W3Ta8Mo (space group Immm) by AM05 (remark: doubtful: it includes the strain energy of another functional's geometry) → energy of mixing from WMo3 and WTa3 in the Fm-3m structure -41.21 meV/atom